DFT results

Ca$_2$ZnO$_3$ (Immm, orthorhombic), neutral missing O atom ($\mathrm{v_{O}}$) (site 2 of 2), 30-atom cell by HSE06 hybrid DFT => theoretical maximum gap around the Fermi energy 2.681 eV, theoretical E$_{LUMO}$ − E$_{HOMO}$ 2.681 eV
PtAu$_2$Zn (I$\bar{4}$m2, tetragonal) by r2SCAN meta-GGA => density of states within about 0.4 eV of the Fermi energy 0.250 states/eV per atom
CaLaAgSe$_3$ (P2$_1$/m, monoclinic), (010) facet, 8.3 Å film by DFT-LDA => conduction band minimum below the vacuum level 3.94 eV
Mg$_2$Cr$_2$O$_7$ (C2/m, monoclinic) by LDA+U+SOC => magnetization M 0.18 μB per atom
Sr2MnNi3Ge4 (C222), Ag substituting for Ni (5-fold site), 1 in 9 by r2SCAN meta-GGA => cell length a 5.983 Å, cell length b 6.002 Å, lattice constant c 10.20 Å, average bond length at the dopant site (5 nearest neighbors) 2.676 Å, relative change in mean atomic volume 2.358 %
TiV$_2$ (P6$_3$/mmc, hexagonal) by SOGGA => density of states within about 0.4 eV of the Fermi energy 1.904 states/eV per atom
In$_7$N$_3$P$_3$As (Cm, monoclinic), C substituting for P ($\mathrm{C_{P}}$) (site 1 of 3), 1 in 6 by r2SCAN meta-GGA => energy of substitution 3.01 eV
chalcopyrite ZnSnP$_2$, Cr substituting for Sn ($\mathrm{Cr_{Sn}}$), 1 in 8 by r2SCAN+rVV10 => net μ$_{spin}$ per cell 2 μB, maximum local spin moment 2.327 μB
HfZr$_2$C$_3$ (I4/mmm, tetragonal), B substituting for C ($\mathrm{B_{C}}$) (next to 4 Hf and 2 Zr), 1 in 15 by GGA-PBEsol => energy of substitution 1.10 eV
InGa2AlO6 (C2/c), (010) surface, 9.0 Å film by HSE06 hybrid DFT => theoretical band gap 2.89 eV
Mg$_2$HfTiP$_2$N$_2$ (P$\bar{1}$, triclinic) by r2SCAN meta-GGA => crystal density 5.112 g/cm^3, average nearest-neighbor distance ⟨d$_{NN}$⟩ 2.303 Å, N–neighbour distance averaged over the 6 closest atoms 2.482 Å, P–neighbour distance averaged over the 6 closest atoms 2.459 Å
Ta$_2$CrCo (P4/mmm, tetragonal) by PET-OMat-S (machine-learned potential) => volume per atom 14.5 Å^3/atom
CaCoAsO$_4$F (C2/c, monoclinic), neutral Ca on the Co site ($\mathrm{Ca_{Co}}$), 32-atom cell by r2SCAN+rVV10 => theoretical maximum gap around the Fermi energy 1.667 eV, theoretical E$_{LUMO}$ − E$_{HOMO}$ 1.667 eV
Y$_3$AgZn$_2$ (P4/mmm, tetragonal), (110) facet, 7.5 Å film by r2SCAN meta-GGA => theoretical band gap 0.00 eV
YbPtSb (F$\bar{4}$3m, cubic), (110) facet, 9.2 Å film by HSE06 hybrid DFT => theoretical band gap 0.00 eV
Zn2Pt3Si (R-3m) by PET-OMAD-S (machine-learned potential) => volume per atom 15.2 Å^3/atom
Ba$_2$Ti$_5$O$_9$ (P4/mmm, tetragonal), neutral missing Ba atom ($\mathrm{v_{Ba}}$), 32-atom cell by r2SCAN meta-GGA => mean radial shift ⟨Δr⟩ of the defect's first neighbours (negative if inward) 0.049 Å, largest displacement of a host atom 0.164 Å
La$_5$NiTe$_2$ (Pbam, orthorhombic), (100) facet, 12.1 Å film by GGA-PBEsol => E$_{vac}$ − E$_F$ 2.80 eV
Hf2Ta2C3N (Pmmm), neutral Hf vacancy (next to 6 C), 32-atom cell, from the pure elements by HSE06 hybrid DFT (remark: doubtful: it includes the strain energy of another functional's geometry) => defect formation energy 6.17 eV
Ti$_6$Pt$_7$Al$_{16}$ (Fm$\bar{3}$m, cubic) by HISS => density of states within about 0.4 eV of the Fermi energy 0.216 states/eV per atom
InGaLu$_2$O$_6$ (C2/m, monoclinic) by HSE06 hybrid DFT => E$_{form}$ -2.68 eV/atom
Ta$_2$CN (Cmc2$_1$, orthorhombic), (110) facet, 4.1 Å film by HSE06 hybrid DFT => density of states within about 0.2 eV of the Fermi energy 0.478 states/eV per atom
SrNiF$_4$, (010) slab, about 7 Å thick (on the ordered crystal's own axes) by vdW-DF-cx (remark: not the ground state) => ionization potential (IP) 5.62 eV
Sr$_4$GeSeI$_2$ (P2/m, monoclinic), neutral missing I atom ($\mathrm{v_{I}}$) (site 2 of 2), 32-atom cell by AM05 (remark: doubtful: a missing or small moment may come from starting with too little spin, or none) => net μ$_{spin}$ per cell 0.000 μB, maximum local spin moment 0.000 μB